Formula & Space group & Case & Method & Remark & log10 of the equilibrium concentration of dissolved He in atoms per host atom at 100 °C & log10 of the equilibrium concentration of dissolved He in atoms per host atom at 400 °C & log10 of the equilibrium concentration of dissolved He in atoms per host atom at 800 °C \\
\hline
W & Pm-3n, No. 223 & He–vacancy complex, the lowest of the inequivalent W sites, vacancies in equilibrium, under 1 bar of He, if no compound forms & RPBE on rescaled r²SCAN geometries & not checked against measurements & -79.5 & -46.8 & -31.6 \\
Nb-Al compound NbAl3 & I4/mmm, No. 139 & helium interstitial, under 1 bar of He, if no compound forms & r²SCAN+rVV10 on rescaled r²SCAN geometries & not checked against measurements & -59.8 & -36.1 & -25.1 \\